According to r2SCAN, tetragonal cobalt rhodium germanide CoRhGe (space group P4/nmm) has a Co 3d partial density of states at the Fermi level per eV per Co atom of 0.47, a Rh 4d partial density of states at the Fermi level per eV per Rh atom of 0.34, a Ge 4s partial density of states at the Fermi level per eV per Ge atom of 0.035 and a Ge 4p partial density of states at the Fermi level per eV per Ge atom of 0.14.